Q: What does r2SCAN meta-GGA give for Pb3ZnSTeSe2 (Amm2) (remark: doubtful: the cell and its end members may not have kept one structure)?
A: The alloy formation enthalpy from the Amm2 parent compounds Pb3ZnSTe3 and Pb3ZnSSe3 is 29.29 meV per atom.